Computed values

Compound; Space group; Case; Functional; Remark; Formation energy [eV]
ScV₃B₈; P6/mmm, hexagonal; neutral Va_{B} center (site 2 of 2), 48-atom host supercell, chemical potentials taken from the elemental phases; r²SCAN; -; 1.15
FrRuF₆; R3̄m, rhombohedral; neutral V_{F} center, 24-atom host supercell, chemical potentials taken from the elemental phases; GGA-PBEsol; -; 3.67
ScAu₄Zn₂Al; R3̄m, rhombohedral; neutral Au_{Sc} center, 32-atom host supercell, chemical potentials taken from the elemental phases; AM05; doubtful: it includes the strain energy of another functional's geometry; 2.07
TlCuHfSe3; Cmcm; neutral Tl vacancy, 36-atom cell, from the pure elements; HSE; doubtful: it includes the strain energy of another functional's geometry; 1.22
La2Co2Si; R-3m; neutral Si vacancy, 35-atom cell, from the pure elements; LDA; doubtful: it includes the strain energy of another functional's geometry; 3.95
Mo10Si5P; C2; neutral Si-on-Mo antisite (6-fold site), 32-atom cell, from the pure elements; HSE; doubtful: it includes the strain energy of another functional's geometry; 0.75
Sc₅Cu₂; C2/c, monoclinic; neutral V_{Sc} center (next to 4 Cu and 8 Sc), 28-atom simulation cell, Sc-rich chemical potentials; r²SCAN; -; 1.68
In₆NPSb₄; Pmm2, orthorhombic; neutral V_{In} center (next to 1 N), 24-atom host supercell, chemical potentials taken from the elemental phases; LDA; doubtful: it includes the strain energy of another functional's geometry; 2.99
Ca₂Pt₄Ga₃Al; P4̄m2, tetragonal; neutral V_{Ca} center, 30-atom host supercell, chemical potentials taken from the elemental phases; GGA-PBEsol; -; 3.37
YZr4O9; P1; neutral O vacancy (site 9 of 9), 28-atom cell, from the pure elements; HSE; doubtful: it includes the strain energy of another functional's geometry; 5.41
ordered ZrW₀.₅Mo₁.₅; R3̄m, rhombohedral; neutral W_{Mo} center, 24-atom host supercell, chemical potentials taken from the elemental phases; LDA; doubtful: it includes the strain energy of another functional's geometry; -0.03
Zr₂RhPt₃Si₄; P4̄m2, tetragonal; neutral V_{Rh} center, 40-atom host supercell, chemical potentials taken from the elemental phases; r²SCAN; -; 2.38
Gd₂ZnO₄; C2/m, monoclinic; neutral V_{Gd} center (site 2 of 2), 28-atom host supercell, chemical potentials taken from the elemental phases; SOGGA; doubtful: it includes the strain energy of another functional's geometry; 12.87
Sn3Ge12Si; P3m1; neutral F interstitial, 48-atom cell, from the pure elements; vdW-DF-cx; doubtful: it includes the strain energy of another functional's geometry; -2.73
PdAuAg₆; P6̄m2, hexagonal; neutral Au_{Ag} center (site 1 of 2), 24-atom host supercell, chemical potentials taken from the elemental phases; rMS-RPBEl; doubtful: it includes the strain energy of another functional's geometry; -0.13
Y₄BiTe₃; I4/mmm, tetragonal; neutral V_{Y} center (next to 1 Bi and 5 Te), 40-atom host supercell, chemical potentials taken from the elemental phases; r²SCAN+SOC; -; 0.36
Zr₄AuGaN₂; P6̄m2, hexagonal; neutral Ga_{Zr} center (site 1 of 2), 32-atom host supercell, chemical potentials taken from the elemental phases; GGA-PBEsol; -; 3.13
CoGeTe; Pbca, orthorhombic; neutral Te_{Co} center, 24-atom host supercell, chemical potentials taken from the elemental phases; r²SCAN+rVV10; -; 3.35
Y₈C₃N; R3̄m, rhombohedral; neutral V_{Y} center (next to 2 C and 1 N), 24-atom host supercell, chemical potentials taken from the elemental phases; r²SCAN; -; 3.26
ordered Ga₀.₈Al₀.₂As; Cm, monoclinic; neutral V_{As} center (site 3 of 5), 30-atom host supercell, chemical potentials taken from the elemental phases; optB86b-vdW; doubtful: it includes the strain energy of another functional's geometry; 3.08
In₆As₅Sb; P1̄, triclinic; neutral In_{As} center (site 2 of 3), 24-atom host supercell, chemical potentials taken from the elemental phases; GGA-PBEsol; doubtful; 0.41
NbRh5Si; P4/mmm; neutral Si vacancy, 28-atom cell, from the pure elements; WC; doubtful: it includes the strain energy of another functional's geometry; 4.66
Pt5AgZn6; Cmmm; neutral Pt vacancy (site 3 of 3), 36-atom cell, from the pure elements; HSE; doubtful: it includes the strain energy of another functional's geometry; 1.58
Ca₂Pd₇GaP₃; I4̄m2, tetragonal; neutral Ca_{Pd} center (site 3 of 4), 26-atom host supercell, chemical potentials taken from the elemental phases; WC; doubtful: it includes the strain energy of another functional's geometry; 0.36